Computed values

Task: estimate the optB86b-vdW result for hexagonal CdLaMg$_{2}$P$_{3}$ in P6$_{3}$/mmc (in the unit cell of Mg$_{2}$LaZnP$_{3}$) (remark: doubtful: the gap is so narrow that the bands may be crossed or inverted).
Answer: calculated smallest direct gap 1.037 eV